DFT results

compound & symmetry & system & functional & remark & lowest charge state that is stable [e] \\
\hline
Al7BN8 & Cm, No. 8 & Ce substituting for B, chemically ordered alloy & DD-RSH-CAM & the carriers may be the host's own; a charge may not be stable; not checked against measurements & -2 \\
cubic ZnS & - & P substituting for S & DD-RSH-CAM & this method missed its lab check & -1 \\